DFT results

Compound, Symmetry, System, Theory, Result
CsBaHfTaO6, Cmcm, -, HSE06, calculated band gap 3.39 eV
IrPt3Si2, P-4m2, (111)-oriented surface, r2SCAN, E_surf 2.16 J/m^2
Chevrel-phase ThMo6S8, -, -, r²SCAN+rVV10, B0 112 GPa
Ni13Ir8Si2B6, Fm-3m, -, r2SCAN, largest atomic magnetic moment 1.07 Bohr magnetons; μ_0M_s 0.17 T; abs((N_↑ − N_↓)/(N_↑ + N_↓)) at EF 25 %
PbGe24Si11O72, P1, -, r2SCAN, density ρ 3.46 g/cm3; decomposition energy ΔEd (compound minus competing phases) 88 meV/atom; cohesive energy (E_coh) 5.33 eV/atom
Th3Pt5, P-62m, interstitial B atom, r2SCAN, binding energy (BE) of one additional B atom -0.13 eV; volume occupied by a single inserted B atom 3.8 Å^3; net cell magnetic moment change ΔM for one added B atom 0.00 Bohr magnetons
Ti2RuPd2, I4/mmm, -, r2SCAN, formation energy -0.69 eV/atom
Cs7SiAs7S15, P1, -, r²SCAN+rVV10, formation energy -0.79 eV/atom